Simulation summary

* SbTeI (antimony telluride iodide) [C2/m], carriers: electrons: HSE min[E_CB2(k) − E_CB1(k)] for k near the CBM (HSE06, up to 5 eV) 0.87 eV, limited conduction-band DOS effective mass from HSE06 0.57 mₑ
* Li3P2Y [P-3m1]: HSE min[E_CB2(k) − E_CB1(k)] for k near the CBM (HSE06, up to 5 eV) 2.26 eV, limited conduction-band DOS effective mass from HSE06 0.91 mₑ
* GeSe (germanium(II) selenide) [C2/m], carriers: electrons: HSE min[E_CB2(k) − E_CB1(k)] for k near the CBM (HSE06, up to 5 eV) 0.49 eV, maximum-to-minimum ratio of the conduction-band effective mass in the layer plane, calculated with HSE06 5.7, minimum in-plane me* (HSE06) 0.13 mₑ
* Ga2HgSe2Si6 [P-3m1]: HSE min[E_CB2(k) − E_CB1(k)] for k near the CBM (HSE06, up to 5 eV) 0.06 eV, limited conduction-band DOS effective mass from HSE06 1.35 mₑ
* P4S6 (tetraphosphorus hexasulfide) [F-43m]: HSE min[E_CB2(k) − E_CB1(k)] for k near the CBM (HSE06, up to 5 eV) 0.08 eV
* Ca2PbS3 [Cmcm], carriers: both: HSE min[E_CB2(k) − E_CB1(k)] for k near the CBM (HSE06, up to 5 eV) 0.00 eV, minimum effective mass of holes over all directions at the HSE06 level 0.12 mₑ, HSE06 hole DOS mass 1.12 mₑ, assured HSE06 hole DOS effective mass 1.12 mₑ, valence band complexity factor Nv*K* from HSE06 14.5, assured hole complexity factor calculated with the HSE06 hybrid functional 14.5
* S2Sb2Se [Pnma], carriers: electrons: HSE min[E_CB2(k) − E_CB1(k)] for k near the CBM (HSE06, up to 5 eV) 0.00 eV, limited conduction-band DOS effective mass from HSE06 1.03 mₑ
* Ba2P4Si [I-42d]: HSE min[E_CB2(k) − E_CB1(k)] for k near the CBM (HSE06, up to 5 eV) 0.40 eV, limited conduction-band DOS effective mass from HSE06 1.47 mₑ
* F6GaTm [Fm-3m]: HSE (remark: without spin-orbit coupling) min[E_CB2(k) − E_CB1(k)] for k near the CBM (HSE06, up to 5 eV) 2.54 eV
* KTaO3 [Pm-3m], carriers: electrons: HSE min[E_CB2(k) − E_CB1(k)] for k near the CBM (HSE06, up to 5 eV) 0.00 eV
* Ag2MgTe2 [P42/nmc]: HSE min[E_CB2(k) − E_CB1(k)] for k near the CBM (HSE06, up to 5 eV) 1.52 eV, heavier of the HSE06 electron and hole DOS masses 0.35 mₑ
* Bi2Pb12Se15 [I4/m], carriers: electrons: HSE min[E_CB2(k) − E_CB1(k)] for k near the CBM (HSE06, up to 5 eV) 0.54 eV